EAM (force field) run on L12 Pt3Cu in Pm-3m finished: volume = 13.9 Å3/atom
HSE06 hybrid DFT run on Sc2ZrPdPt2 in C2/c finished: volume = 18.7 Å3/atom
r2SCAN meta-GGA run on V3Al in P4/mmm, ε_biax = -0.8% in the (100) plane finished: volume = 13.6 Å3/atom
r2SCAN meta-GGA run on RbK2H2F in I4/mmm, ε_biax = +1.5% in the (001) plane finished: volume = 22.9 Å3/atom